DFT results

(100)-oriented VSr3O6 surface (No. 36); r2SCAN; surface energy: 0.7 J m⁻²
(210)-oriented GaNi surface (No. 198), no spin; r2SCAN; surface energy: 1.6 J m⁻²
tiemannite (HgSe), (110) surface; r2SCAN+rVV10; surface energy: 0.3 J m⁻²
(211)-oriented Sc4C3 surface (No. 220); r2SCAN (remark: may be polar); surface energy: 2.0 J m⁻²